Calculated properties

Task: estimate the ωB97M-V//ωB97X-D3(BJ) result for the dissociative attachment of a free electron to CuFCl (gas phase, products CuCl⁻ and F) (remark: not checked against measurements).
Answer: thermochemical threshold energy at 0 K 2.03 eV

Q: What does r²SCAN+rVV10 give for the reaction O-[C3H9Si]* + Hf(OtBu)4 → O-Hf(OtBu)3* + [C3H9Si]OtBu (Hf(OtBu)4 = tetrakis(tert-butoxo)hafnium) at a full inhibitor layer of (dimethylamino)trimethylsilane (bound by SiMe3(NMe2) + H* → SiC3H9* + C2H7N; 2.8 per nm²), less one molecule per cell, on amorphous SiO2 with 4.1×10¹⁴ OH/cm² (1.45 nm² supercell) (remark: one patch of a glass that a learned potential made; the slab has a lower form)?
A: The reacting Si-O distance at the transition state (shorter of two) is 1.75 Å, the reacting Si-O distance at the transition state (longer of two) is 2.16 Å, the reacting Hf-O distance at the transition state (shorter of two) is 2.19 Å and the reacting Hf-O distance at the transition state (longer of two) is 2.91 Å.

Task: estimate the r²SCAN result for a Zn atom (bonded to 4 O; 3.79 Å from the defect) at an O vacancy holding two H (charge 0; as two H on metals; the missing O was bonded to 4 In; nearest metals In at 2.1 Å, In at 2.2 Å, In at 2.7 Å, In at 3.0 Å and In at 3.5 Å) in amorphous In-Zn oxide (In:Zn = 2:1) (remark: such values missed their lab check; a learned potential made the glass; the structure isn't a minimum in HSE06).
Answer: quadrupole coupling C_Q of ⁶⁷Zn -11.2 MHz and field-gradient asymmetry η 0.32

Q: What does PBEsol give for the Σ11 (332)[1-10] symmetric tilt grain boundary in diamond-cubic Ge (remark: not checked against measurements; may not be converged; may depend on the cell's size)?
A: The work of separation is 1.89 J/m².

Task: estimate the r²SCAN result for an O atom (bonded to 3 In; 3.23 Å from the defect) at an O vacancy (charge 0; the missing O was bonded to 4 In; nearest metals In at 1.6 Å, In at 1.8 Å, In at 2.4 Å, In at 2.5 Å and In at 3.7 Å) in amorphous form of In2O3 (remark: not checked against measurements; a learned potential made the glass; with the core hole its sign may differ).
Answer: initial-state O 1s binding-energy shift (relative to its element's mean in the defect-free film) -0.31 eV and initial-state O 1s binding-energy shift (relative to the same atom without the defect) -0.05 eV

Q: What does r²SCAN give for the chlorine-hydrogen pair (Cl_O–H_i) in baddeleyite (zirconium oxide) (charge +2, at a 3-fold site of O, C1 symmetry, local vibrational mode: the highest of 2, mainly a stretch of O-H)?
A: The anharmonic fundamental wavenumber (along this mode alone) is 3380 cm-1, the anharmonic first-overtone wavenumber is 6563 cm-1, the anharmonic fundamental wavenumber (with D in place of H) is 2495 cm-1, the anharmonic H/D wavenumber ratio is 1.355 and the anharmonic change of the wavenumber (from the harmonic one) is -5.2 %.

Task: estimate the r²SCAN result for the 24 Ga atoms in low-density a-InGaZnO4 (ρ = 5.24 g/cm³) (undefected host, quenched structure no. 1) (remark: such values missed their lab check; a learned potential made the glass).
Answer: mean size of the quadrupole coupling C_Q of ⁷¹Ga (over all) 16.2 MHz, mean size of the quadrupole coupling C_Q of ⁷¹Ga (over the 20 bonded to 4 O) 16.3 MHz and mean size of the quadrupole coupling C_Q of ⁷¹Ga (over the 4 bonded to 5 O) 15.5 MHz

Q: What does r²SCAN+rVV10 give for wurtzite AlN(0001) sandwiched between short-circuited Zr-terminated ZrB2(0001) electrodes (8 cation planes thick, AlB2-type ZrB2 strained to fit the film, abrupt single-domain model, at the interface that the polarization points away from) (remark: not checked against measurements)?
A: The areal density of contacts from the film's N to the electrode's Zr is 36.0 per nm², the shortest length of contacts from the film's N to the electrode's Zr is 2.54 Å, the mean length of contacts from the film's N to the electrode's Zr is 2.55 Å, the areal density of contacts from the film's Al to the electrode's Zr is 36.0 per nm², the shortest length of contacts from the film's Al to the electrode's Zr is 3.04 Å and the mean length of contacts from the film's Al to the electrode's Zr is 3.04 Å.

Q: What does PBEsol give for In on Cu's site at the 1/2⟨110⟩ edge dislocation in Cu (Fm-3m) (Burgers vector 1/2⟨110⟩, line along ⟨112⟩, glide plane (111), one defect per 8.7 Å of line)?
A: The distance from In to its nearest atom (in the bulk) is 2.6 Å and the Löwdin charge of In (in the bulk) is -1.47 e.

Task: estimate the transition-state theory on rev-vdW-DF2//r²SCAN+rVV10 result for HfCl4 adsorbed on a full inhibitor layer of N,N-dimethylaniline (bound by PhNMe2 → C8H10N* + ½ H2; 1.9 per nm²), less one molecule per cell, on Ru (0001), bare (1.57 nm² supercell, gas pressure 10 Pa) (remark: not checked against measurements; with estimated vibrations).
Answer: log10 of the equilibrium fractional coverage by the intact molecule, ignoring reactions (250 °C) 0.0

Task: estimate the r²SCAN + a Boltzmann size-effect model result for Li2PtGa (F-43m) ((001) top surface, current in that plane and perpendicular to [110], single crystal with fully diffuse surfaces) (remark: not checked against measurements; its bulk resistivity comes from a calculation that missed its lab check).
Answer: thin-film resistivity at 295 K (5 nm thick) 18.6 μΩ cm, thin-film resistivity at 295 K (10 nm thick) 13.7 μΩ cm and thin-film resistivity at 295 K (20 nm thick) 11.0 μΩ cm

Q: What does scalar-relativistic r²SCAN give for an isolated neutral P–Bi atom pair (lowest state identified, spin-unrestricted SCF)?
A: The net number of unpaired spins (0.8 Å apart) is 0.00, the net number of unpaired spins (0.9 Å apart) is 0.00, the net number of unpaired spins (1 Å apart) is 0.00, the net number of unpaired spins (1.1 Å apart) is 0.00, the net number of unpaired spins (1.2 Å apart) is 0.00 and the net number of unpaired spins (1.3 Å apart) is 0.00.

Task: estimate the ωB97M-V/SMD//B3LYP-D4 result for the aqueous oxidation of the Si-H bond of Si(SiH3)2F-H (a cluster model of silicon) by HO2⁻ (3 further explicit waters, etchant at 1 mol/L, multistep oxidation) (remark: this method missed its lab check; probably too high, as this functional overestimates saddles with a long O-O bond).
Answer: Gibbs energy barrier at 25 °C (largest rise from the reactants or any minimum reached first) 68.7 kJ/mol, log10 of the Eyring rate per bond in s⁻¹ (25 °C, 1 mol/L of etchant) 0.8 and log10 of the second-order Eyring rate constant per bond in L mol⁻¹ s⁻¹ (25 °C, dilute limit) 5.9

Task: estimate the r²SCAN-D4//ωB97X-D3(BJ) result for the gas-phase reaction WF6 + B(OH)(OSiH3)2 → W(OB(OSiH3)2)F5 + HF (second reactant: a molecular model of boron's hydroxyl; surface modeled: silica) (remark: not checked against measurements).
Answer: reaction enthalpy at 298 K 17.4 kJ/mol

Q: What does PBEsol give for the band of the twist of GeH2 bonded to two Si (mixed with the wag of GeH2 bonded to two Si; one mode per cell) at the reacting site before the step Cl* + H* → HCl(g) (with one atom from each of two neighbouring top atoms that aren't dimerised (GeH-Cl and GeH-H); each site atom also has an outer H) on otherwise H-covered Si(001)-2×1 (2.4 nm² cell) (remark: not checked against measurements; rough, from few k-points)?
A: The infrared intensity (per cell, summed over both in-plane directions) is 22 km/mol.

Task: estimate the HSE06 result for an adatom of O on free-standing monolayer MoS2 (2H) under 2% biaxial tension (remark: such sites, shapes and spins missed their lab check).
Answer: net spin moment (charge 0) 0.0 μB, distance from the O atom to its nearest neighbour, S (charge 0) 1.46 Å, height of the O atom above the sheet's outer atomic plane (charge 0) 1.37 Å and Bader charge of the O atom (charge 0) -1.25 e